Computed values

wurtzite ZnO(10-10) fluorinated to 11.9 F/nm², surface Zn atom (bonded to 2 O and 2 F, and to Cl of the adsorbate; 2.6 Å below the adsorbate-free surface's top heavy atom) beside intact adsorbed MoO2Cl2, adsorption density 0.75 nm⁻² by r2SCAN+rVV10 (remark: the surface is metastable, as it has a lower form; partly dissociated, with a bond stretched by over 18%; at best metastable, as a reacted form is lower; a bond of the surface opens) -> Zn-O bond length (min) 1.93 angstrom, longest Zn–O bond length 1.98 angstrom, Zn-F bond length (min) 2.00 angstrom, longest Zn–F bond length 2.05 angstrom, surface–adsorbate Zn–Cl bond length 2.55 angstrom